Simulation summary

Task: estimate the rev-vdW-DF2 result for the surface reaction WO(OH)* + H* → WO* + H2O* on the Si-terminated (112) surface of tetragonal WSi2 (remark: this method puts whole depositions too far uphill).
Answer: energy of reaction with all species adsorbed separately 1.26 eV

Task: estimate the optB88-vdW//rev-vdW-DF2 result for SiH2Cl2* on Si/Ti-terminated Ti5Si3(0001) (remark: the same calculation in rev-vdW-DF2 missed its lab check; the program warned about an electronic state; some starts fell apart, so it may be short-lived).
Answer: energy of adsorption (negative = exothermic) -2.60 eV and formation energy E_f with respect to gaseous HCl, SiH4 and H2 -4.25 eV

Q: What does ωB97M-V//ωB97X-D3(BJ) give for the gas-phase dissociation CoCl2(AsH3)⁺ → CoCl(AsH3)⁺ + Cl (remark: not checked against measurements; a ground state's spin is unsure)?
A: The ΔE of dissociation at 0 K is 1.79 eV.

Task: estimate the RPBE result for Mn at the (11-23)[1-100] symmetric tilt grain boundary in hcp Ru (one solute atom per 0.83 nm²) (remark: only its sign in r2SCAN was checked against measurements).
Answer: ΔW_sep per solute atom (Rice-Wang), solute at the most stable site of either fracture surface, negative for embrittlement -0.34 eV